| Formula | Case | Functional | Remark | Result |
|---|---|---|---|---|
| a-InGaZnO4 (cooling rate 270 K/ps) | O atom (of a hydroxyl; neighbours Ga at 1.92 Å (which has 4 O), Zn at 2.17 Å (4 O), In at 2.19 Å (6 O); H at 0.989 Å; 0.99 Å from the defect) at interstitial H (charge +1; as a hydroxyl; nearest metals Ga at 2.4 Å, Zn at 2.6 Å, Ga at 2.6 Å, In at 2.7 Å and In at 2.7 Å) | r²SCAN with half a core hole | such values missed their lab check; a learned potential made the glass | shift of the onset of the O K-edge absorption (relative to the same atom without the defect) 2.36 eV; shift of the centroid of the O K-edge absorption (relative to the same atom without the defect) 1.43 eV |
| clean Mo(110) | band of the skeletal bend at CH bonded to two C and two Mo (mixed with the bend of CH bonded to two C and two Mo; the higher in wavenumber of 2 such; one mode per cell) at the reacting site before the step C5H5* + H* → CpH (earlier: CpH dissociates at a bond to H), cell covering 1.1 square nanometres | r²SCAN+rVV10 | - | share of the named motion in the band 43 % |